monoclinic IrBa3O6 (#14) by r²SCAN => magnetic moment 0.00 μB per atom